DFT results

| compound | symmetry | method | result |
|---|---|---|---|
| Sr3Pd7Si2 | R-3m | DFT-r2SCAN | electric field gradient Vzz at Si -2.62 ×10²¹ V/m²; quadrupole asymmetry parameter for silicon 0.00 |
| orthorhombic K2AgSb | Cmcm, orthorhombic | r2SCAN+rVV10 | electric field gradient Vzz at Sb -9.27 ×10²¹ V/m²; quadrupole asymmetry parameter for antimony 0.77; unsigned quadrupole coupling constant (QCC) of Sb 122 MHz; highest Sb NQR frequency 33.4 MHz |
| La2Sc2O5 | Imma | DFT-r2SCAN | electric field gradient Vzz at La -20.6 ×10²¹ V/m²; quadrupole asymmetry parameter for lanthanum 0.24; unsigned quadrupole coupling constant (QCC) of La 103 MHz; highest La NQR frequency 21.9 MHz |
| SrCuSi | P63/mmc | DFT-r2SCAN | electric field gradient Vzz at Sr -4.08 ×10²¹ V/m²; quadrupole asymmetry parameter for strontium 0.00; unsigned quadrupole coupling constant (QCC) of Sr 30.1 MHz; highest Sr NQR frequency 5.01 MHz; electric field gradient Vzz at Cu 2.30 ×10²¹ V/m²; quadrupole asymmetry parameter for copper 0.00 |
| monoclinic NaYAs2O7 | C2, monoclinic | DFT-r2SCAN | electric field gradient Vzz at As 13.2 ×10²¹ V/m²; quadrupole asymmetry parameter for arsenic 0.10; unsigned quadrupole coupling constant (QCC) of As 99.3 MHz; highest As NQR frequency 49.7 MHz |
| orthorhombic La2YBi3 | Immm, orthorhombic | r2SCAN+rVV10 | electric field gradient Vzz at La -0.92 ×10²¹ V/m²; quadrupole asymmetry parameter for lanthanum 0.35; unsigned quadrupole coupling constant (QCC) of La 4.61 MHz; highest La NQR frequency 0.975 MHz; electric field gradient Vzz at Y 1.81 ×10²¹ V/m²; quadrupole asymmetry parameter for yttrium 0.08 |
| tetragonal ScMg3In4 | I4/mmm, tetragonal | DFT-r2SCAN | electric field gradient Vzz at Sc 0.14 ×10²¹ V/m²; quadrupole asymmetry parameter for scandium 0.00; unsigned quadrupole coupling constant (QCC) of Sc 0.735 MHz; highest Sc NQR frequency 0.157 MHz; electric field gradient Vzz at In 6.33 ×10²¹ V/m²; quadrupole asymmetry parameter for indium 0.97 |
| rhombohedral CaSc2MgAu4 | R-3m, rhombohedral | DFT-r2SCAN | electric field gradient Vzz at Ca -1.25 ×10²¹ V/m²; quadrupole asymmetry parameter for calcium 0.00; unsigned quadrupole coupling constant (QCC) of Ca 1.23 MHz; highest Ca NQR frequency 0.264 MHz; electric field gradient Vzz at Sc 2.24 ×10²¹ V/m²; quadrupole asymmetry parameter for scandium 0.00 |
| tetragonal Fr3FeCl5 | I4/mcm, tetragonal | r2SCAN+U+rVV10 | electric field gradient Vzz at Fe 19.4 ×10²¹ V/m²; quadrupole asymmetry parameter for iron 0.00 |
| hexagonal Tb3Mn3Ga2Si | P-62m, hexagonal | DFT-r2SCAN | electric field gradient Vzz at Mn 3.28 ×10²¹ V/m²; quadrupole asymmetry parameter for manganese 0.82; unsigned quadrupole coupling constant (QCC) of Mn 26.2 MHz; highest Mn NQR frequency 7.13 MHz; electric field gradient Vzz at Ga 3.10 ×10²¹ V/m²; quadrupole asymmetry parameter for gallium 0.90 |
| tetragonal LiThAlSi2 | I-4m2, tetragonal | DFT-r2SCAN | electric field gradient Vzz at Li -0.08 ×10²¹ V/m²; quadrupole asymmetry parameter for lithium 0.00; unsigned quadrupole coupling constant (QCC) of Li 0.073 MHz; highest Li NQR frequency 0.037 MHz; electric field gradient Vzz at Th 22.5 ×10²¹ V/m²; quadrupole asymmetry parameter for thorium 0.00 |
| rhombohedral Ra3Mo2O6N2 | R-3m, rhombohedral | DFT-r2SCAN | electric field gradient Vzz at Mo -2.52 ×10²¹ V/m²; quadrupole asymmetry parameter for molybdenum 0.00; unsigned quadrupole coupling constant (QCC) of Mo 1.34 MHz; highest Mo NQR frequency 0.402 MHz; electric field gradient Vzz at O -4.24 ×10²¹ V/m²; quadrupole asymmetry parameter for oxygen 0.01 |